keatite (silica), +3.6% shear strain between [001] and [110]
functional: PET-OMat-S (machine-learned potential)
ΔE vs. the undeformed cell: 1.727 meV per atom
tangential stress: 1.107 GPa

ScMgAg2Au3 (space group C2)
functional: N12
density of states N(E) averaged over approximately E_F ± 0.2 eV: 0.459 states/eV per atom